First-principles data

tetragonal Ba6 Ga1 In1 O10 in I-42m, +3% biaxial (001) strain at constant perpendicular cell length by r2SCAN+D3(BJ) -> theoretical band gap 0.00 eV
monoclinic Mg4 Se3 Te1 in Cm, -1% strain applied along the [010] axis by r2SCANh+SOC -> theoretical band gap 2.98 eV
NaAlSe2 in C2/c by r²SCAN -> theoretical band gap 3.29 eV
NaMg4PAs2 in P4/mmm by HSE06 -> theoretical band gap 1.35 eV
orthorhombic Ba2 Ca1 O3 in Immm, using the Ba2SrO3 cell parameters by mBEEF -> theoretical band gap 2.88 eV
tetragonal Al1 As3 B2 in I-4m2 by GLLB-SC -> theoretical band gap 1.14 eV
rhombohedral Br2 Ca1 Zn1 in R-3m, using the CaHgBr2 cell parameters by HISS -> theoretical band gap 3.03 eV
tetragonal Br3 Cl1 F4 Rb2 Sc2 in I4mm, (001) plane strained biaxially by -4.5% by HSE06 -> theoretical band gap 5.07 eV
orthorhombic Al1 S4 W1 in Cmmm by optPBE-vdW -> theoretical band gap 0.00 eV
tetragonal B1 Ca3 N3 in P4/mmm by r²SCAN -> theoretical band gap 0.89 eV
monoclinic Cu2 Ga1 In1 S3 Se1 in Cm by r²SCAN -> theoretical band gap 0.48 eV
BeCd2SeTe2 in Imm2 by PBEsol -> theoretical band gap 0.85 eV